Computed values

Calculations on AgInCuSn (space group Pmn21) with GGA-PBEsol yield a longest Sn–neighbour distance in the first coordination sphere of 3.289 Å.
Calculations on SnGe7 (space group Cm) (-1% biaxial strain in the (001) plane) with GGA-PBEsol yield a longest Sn–neighbour distance in the first coordination sphere of 2.614 Å and an out-of-plane strain ε⊥ for the (001) orientation of 0.696 %.
Calculations on SnGeO2 (space group Cmc21) (under 1.5 GPa pressure) with rev-vdW-DF2 yield a longest Sn–neighbour distance in the first coordination sphere of 2.445 Å and a volumetric strain of -4.614 %.
With GGA-PBEsol, we obtain for AgCu5Sn2 (space group Pm) ((100) biaxial strain, ε = +2%) a longest Sn–neighbour distance in the first coordination sphere of 3.057 Å and an out-of-plane strain ε⊥ for the (100) orientation of -2.428 %.
With DFT-LDA, we obtain for SnSi3O8 (space group Cmmm) (-0.8% axial strain in the [001] direction) a longest Sn–neighbour distance in the first coordination sphere of 2.003 Å and a mean lateral strain ε_lat of 0.251 %.
Calculations on Ag5CuSn2 (space group Pmm2) with r²SCAN yield a longest Sn–neighbour distance in the first coordination sphere of 3.053 Å.
With rev-vdW-DF2, we obtain for SnCdO2 (space group Cm) ((010) biaxial strain, ε = -1%) a longest Sn–neighbour distance in the first coordination sphere of 2.642 Å and an out-of-plane strain ε⊥ for the (010) orientation of 0.751 %.
Calculations on HfSnO4 (space group Cmmm) (+2% axial strain in the [100] direction) with GGA-PBE yield a longest Sn–neighbour distance in the first coordination sphere of 2.143 Å and a mean lateral strain ε_lat of -0.267 %.
With GGA-PBEsol, we obtain for ZrSnO4 (space group Cmmm) ((010) biaxial strain, ε = -1%) a longest Sn–neighbour distance in the first coordination sphere of 2.078 Å.
With r²SCAN, we obtain for MgSn2CdS4 (space group Cmmm) (under 2 GPa pressure) a longest Sn–neighbour distance in the first coordination sphere of 2.769 Å and a volumetric strain of -2.827 %.
Calculations on TiSnS4 (space group Imma) (under 1 GPa pressure) with GGA-PBEsol yield a longest Sn–neighbour distance in the first coordination sphere of 2.593 Å and a volumetric strain of -2.220 %.
Calculations on SnSiO4 (space group P2) (-0.75% axial strain in the [010] direction) with GGA-PBEsol yield a longest Sn–neighbour distance in the first coordination sphere of 1.953 Å and a mean lateral strain ε_lat of 0.104 %.
Calculations on Au9HgSn2 (space group C2) ((001) biaxial strain, ε = +2%) with r²SCAN yield a longest Sn–neighbour distance in the first coordination sphere of 3.314 Å and an out-of-plane strain ε⊥ for the (001) orientation of -2.488 %.
With PBE+D3(BJ), we obtain for SnGeGaSb3Te8 (space group Pm) (+1.2% axial strain in the [010] direction) a longest Sn–neighbour distance in the first coordination sphere of 3.047 Å and a mean lateral strain ε_lat of -0.419 %.
With PBE+D3(BJ), we obtain for SnPtS4 (space group P2/m) ((001) biaxial strain, ε = -2.25%) a longest Sn–neighbour distance in the first coordination sphere of 2.565 Å and an out-of-plane strain ε⊥ for the (001) orientation of 1.027 %.
With rev-vdW-DF2, we obtain for SnGeSe2 (space group Pmc21) (-2% axial strain in the [100] direction) a longest Sn–neighbour distance in the first coordination sphere of 2.856 Å and a mean lateral strain ε_lat of 0.879 %.
Calculations on SnGeSiN4 (space group P21/m) ((001) biaxial strain, ε = -2%) with DFT-LDA yield a longest Sn–neighbour distance in the first coordination sphere of 2.023 Å and an out-of-plane strain ε⊥ for the (001) orientation of 1.746 %.
Calculations on SrPbSn2O6 (space group Amm2) with GGA-PBE yield a longest Sn–neighbour distance in the first coordination sphere of 2.112 Å.
With r2SCAN+D3(BJ), we obtain for TiSn3Se8 (space group P2/m) ((100) biaxial strain, ε = +0.75%) a longest Sn–neighbour distance in the first coordination sphere of 2.721 Å and an out-of-plane strain ε⊥ for the (100) orientation of -0.751 %.
With GGA-PBE, we obtain for Ni3Cu3Sn2 (space group Pm) (-3% uniaxial strain along [001]) a longest Sn–neighbour distance in the first coordination sphere of 2.776 Å and a mean lateral strain ε_lat of 0.977 %.
Calculations on SnSi2Ge3 (space group Imm2) (+1.2% biaxial strain in the (001) plane) with GGA-PBE yield a longest Sn–neighbour distance in the first coordination sphere of 2.688 Å and an out-of-plane strain ε⊥ for the (001) orientation of -0.897 %.
With r²SCAN, we obtain for Sn2Si4CGe5 (space group Cm) (under 4 GPa pressure) a longest Sn–neighbour distance in the first coordination sphere of 2.243 Å and a volumetric strain of -4.471 %.
With GGA-PBEsol, we obtain for Pt3Zn3Sn2 (space group Pmm2) a longest Sn–neighbour distance in the first coordination sphere of 3.274 Å.
Calculations on AuCuSn8 (space group C222) with GGA-PBE yield a longest Sn–neighbour distance in the first coordination sphere of 3.131 Å.
Calculations on K2SnBr6 (potassium hexabromostannate(IV)) (space group P21/c) ((001) biaxial strain, ε = -0.5%) with r²SCAN yield a longest Sn–neighbour distance in the first coordination sphere of 2.634 Å and an out-of-plane strain ε⊥ for the (001) orientation of 0.541 %.
With rev-vdW-DF2, we obtain for SnGeTe4 (space group Cmc21) a longest Sn–neighbour distance in the first coordination sphere of 3.078 Å.
Calculations on ZnSnF6 (zinc hexafluorostannate) (space group Pm) ((100) biaxial strain, ε = +1%) with PBE+D3(BJ) yield a longest Sn–neighbour distance in the first coordination sphere of 2.110 Å and an out-of-plane strain ε⊥ for the (100) orientation of -0.554 %.
With GGA-PBE, we obtain for Ni3Sn2Sb2 (space group C2/m) ((001) biaxial strain, ε = +1%) a longest Sn–neighbour distance in the first coordination sphere of 2.988 Å and an out-of-plane strain ε⊥ for the (001) orientation of -0.934 %.
With GGA-PBE, we obtain for eta-AuSn4 (space group Ccce) a longest Sn–neighbour distance in the first coordination sphere of 3.092 Å.
With GGA-PBEsol, we obtain for Sn3GeSi8 (space group Cm) (+2% axial strain in the [010] direction) a longest Sn–neighbour distance in the first coordination sphere of 2.618 Å and a mean lateral strain ε_lat of -0.472 %.
Calculations on Sn3Ge3Se3TeS2 (space group Amm2) (under 1 GPa pressure) with GGA-PBEsol yield a longest Sn–neighbour distance in the first coordination sphere of 3.113 Å and a volumetric strain of -1.991 %.
With rVV10, we obtain for Sn2WMoS8 (space group Pmm2) ((100) biaxial strain, ε = -3%) a longest Sn–neighbour distance in the first coordination sphere of 2.759 Å and an out-of-plane strain ε⊥ for the (100) orientation of 1.303 %.